Formula; Case; Method; Remark; Result
HCOO on PF3-precovered Ir(111) (2.9 PF3/nm²); supercell area of 1.03 nm²; r2SCAN+rVV10//rev-vdW-DF2; the same calculation in rev-vdW-DF2 missed its lab check on clean surfaces; "E_form (ref. H2O(g), CH4(g), H2(g)) 1.15 eV; ΔΔE_ads vs. clean surface (positive = weaker binding) 0.02 eV"
Rh(cyclo[CH2CHCHCHCHCH])(MeCp) adsorbed on Rh(100); -; r2SCAN+rVV10//rev-vdW-DF2; "the same calculation in rev-vdW-DF2 missed its lab check; a bond is so stretched that an adsorbate may be little more than its pieces"; formation energy relative to Rh(s), CH4(g) and H2(g) 9.72 eV
O vacancy near the SiO2 interface on the polar faces of 4H-SiC (model 3); 3.8 Å into the amorphous SiO2 from interface 1, the Si face, (0001), of 4H-SiC against SiO2, at a site bonded to 2 Si, Fermi level at the VBM of 4H-SiC, against O2 molecules; hybrid DFT (HSE06); "one site in one model; includes a wider rearrangement of the stack; the carrier is trapped on other atoms nearby; its rebonding leaves an atom further out short of a bond; not checked against measurements"; formation energy of the defect with charge q = +1 4.93 eV
CNH2 on Al/Ru-terminated RuAl(110); -; rev-vdW-DF2; this method missed its lab check; E_form (ref. CH4(g), NH3(g), H2(g)) 0.56 eV